Formula  Space group  System  Functional  Remark  Result
monoclinic NaHgS  C2/m  -  r2SCAN  -  E$_{form}$ -0.74 eV per atom
tetragonal La$_{2}$CrIr$_{3}$P$_{4}$  P$\bar{4}$m2  -  PBEsol  -  E$_{form}$ -1.04 eV per atom
L12 PtNi$_{3}$  Pm$\bar{3}$m  strained +1.2% in shear between [110] and [001]  WC  -  calculated energy band gap 0.00 eV
CeBiTe  P4/nmm  -  PBEsol  -  atomic volume 29.7 A^3/atom
tetragonal V$_{3}$NbRu$_{2}$  P4/mmm  -  SevenNet-l3i5 (machine-learned potential)  -  elastic stiffness coefficient c$_{44}$ 30.37 GPa; Poisson's ratio (Hill) 0.426; isotropic aggregate V$_{P}$ 5.843 km/s; aggregate shear-wave velocity V$_{S}$ 2.102 km/s; Debye temperature derived from elastic moduli 292.8 K
Au2SnBi  Cm  -  PET-MAD-S 1.6 (machine-learned potential)  -  E$_{form}$ -0.06 eV per atom
PtS  P42/mmc  -0.75% biaxial strain in the (001) plane  LDA  -  directional harmonic mean hole mass ⟨1/m$_{h}$*⟩⁻¹ 0.295 mₑ; E$_{strain}$ 1.026 meV atom⁻¹; average in-plane stress (σ$_{xx}$ + σ$_{yy}$)/2 (tensile > 0) -1.227 GPa
monoclinic SrTaO$_{2}$  C2/m  -  OFR2  -  calculated energy band gap 0.00 eV
rhombohedral NiCo$_{2}$HfO$_{6}$  R3  +2.4% biaxial strain in (0001), no Poisson relaxation  PBEsol+U  doubtful: the cells may be in different spin or electronic states, so their differences needn't come from the stated change  net spin moment 0.40 μB per atom
BaLaFe4O7  I-4  -  PBEsol  -  atomic volume 14.1 A^3/atom
cubic CrMn$_{2}$Co  Fm$\bar{3}$m  +2.4% biaxial strain in (110), no Poisson relaxation  r2SCAN  -  net spin moment 2.81 μB per atom
trigonal AuAgCu$_{2}$In$_{2}$  P3m1  -  r2SCAN  -  calculated energy band gap 0.00 eV